Relaxed structures from a DFT study of O on S's site in free-standing monolayer 1T-SnS2

They can include metastable forms and reference structures, such as a clean host or a free molecule. Learned potentials proposed many of the starting structures, and made any amorphous part.

A slab (OS71Sn36, charge +1, net moment 1 μB), relaxed in HSE06:
108
Lattice="21.9573 0 0 -10.9787 19.0156 0 0 0 19" pbc="T T F"
S 1.885 1.026 7.904
S 20.074 1.026 7.901
S 0.001 4.289 7.905
S 3.673 4.234 8.031
S 18.284 4.234 8.034
S 10.978 16.887 8.033
S 5.526 1.053 8.084
S 16.432 1.056 8.084
S 7.337 4.232 8.145
S 14.622 4.232 8.148
S -1.847 7.427 8.087
S 1.845 7.429 8.084
S 5.504 7.407 8.145
S 16.455 7.407 8.15
S 9.146 13.716 8.148
S -7.3 16.872 8.087
S 7.301 16.872 8.084
S 9.162 1.061 8.18
S 12.796 1.062 8.179
S 10.98 4.228 8.189
S 9.156 7.399 8.185
S 12.803 7.399 8.187
S -3.671 10.572 8.185
S -0.001 10.58 8.17
S 3.67 10.573 8.18
S 7.322 10.564 8.189
S 10.979 10.557 8.187
S 14.638 10.564 8.195
S -5.488 13.72 8.185
S -1.833 13.732 8.201
S 1.832 13.733 8.199
S 5.488 13.72 8.179
S 12.812 13.716 8.15
S -3.647 16.894 8.169
S 0 16.905 8.199
S 3.646 16.895 8.165
Sn 0.001 0.111 9.35
Sn -1.734 3.115 9.351
Sn 1.736 3.116 9.353
Sn 3.656 0.003 9.462
Sn 18.303 0.003 9.455
Sn 5.454 3.168 9.523
Sn 16.503 3.169 9.527
Sn -3.64 6.308 9.53
Sn 0.001 6.334 9.462
Sn 3.641 6.308 9.523
Sn -9.166 15.879 9.53
Sn 9.166 15.877 9.527
Sn 7.316 0 9.602
Sn 14.642 -0.001 9.6
Sn 9.141 3.171 9.636
Sn 12.818 3.171 9.637
Sn 7.315 6.336 9.609
Sn 10.979 6.34 9.642
Sn 14.643 6.336 9.611
Sn -5.485 9.5 9.644
Sn -1.827 9.506 9.606
Sn 1.828 9.506 9.602
Sn 5.486 9.5 9.636
Sn 9.151 9.508 9.642
Sn 12.807 9.507 9.643
Sn -7.324 12.685 9.644
Sn 0.001 12.678 9.647
Sn 7.325 12.685 9.637
Sn 10.979 12.682 9.611
Sn -1.829 15.847 9.647
Sn 1.829 15.846 9.645
Sn -5.49 15.85 9.606
Sn 5.49 15.85 9.6
Sn 10.979 -0.002 9.652
Sn -3.657 12.678 9.657
Sn 3.658 12.679 9.652
O 0.001 2.114 10.113
S 3.527 2.111 10.898
S 18.436 2.11 10.898
S -1.761 5.166 10.898
S 1.763 5.168 10.898
S -9.215 18.078 10.898
S 9.215 18.08 10.898
S 7.256 2.12 11.037
S 14.704 2.117 11.038
S 5.444 5.256 11.009
S 16.514 5.256 11.013
S -3.631 8.393 11.042
S 0.001 8.391 11.013
S 3.634 8.393 11.037
S -7.356 14.844 11.042
S 7.356 14.845 11.038
S 10.978 14.843 11.013
S -5.541 17.991 11.013
S 5.545 17.991 11.008
S 10.98 2.116 11.089
S 9.133 5.28 11.08
S 12.826 5.279 11.082
S 7.309 8.439 11.08
S 14.648 8.438 11.085
S 10.979 8.451 11.097
S -5.491 11.62 11.096
S -1.826 11.6 11.089
S 1.828 11.599 11.086
S 5.492 11.62 11.089
S 9.155 11.638 11.083
S 12.801 11.636 11.085
S -3.676 14.804 11.089
S 0.001 14.791 11.099
S 3.678 14.804 11.085
S -1.849 17.969 11.086
S 1.851 17.969 11.085
